Simulation summary

Crystal	Symmetry	Case	Functional	Result	experiment
(10-10) Al2O3 surface	P6_3/mmc	thickness t = 5.2 Å	HSE06	calculated band-gap energy 4.80 eV	bulk Al2O3 (α, R-3c): band gap = 8.7 eV (single crystal)
Ca3SnSe4	Cmmm	neutral O interstitial, 32-atom cell, from the pure elements	MACE-MPA-0 (machine-learned potential)	formation energy E_f -1.35 eV	-